Within r2SCAN+D3(BJ), a nanosheet of Pd5BiSe2 in I4/mmm, no. 139 (3 layers) is found to have a mean nearest-neighbor separation of 2.570 angstrom, a geometric thickness (center to center of the outermost atoms) of 24.08 angstrom and an average interlayer distance d of 8.696 angstrom.

Within r2SCAN meta-GGA, the (010) surface of Ca3Al2Ge4 in C2/m (6.1 Å film) is found to have a mean nearest-neighbor separation of 2.659 angstrom, a slab thickness between the outermost nuclei of 4.781 angstrom and a shortest interatomic distance d_min of 2.458 angstrom.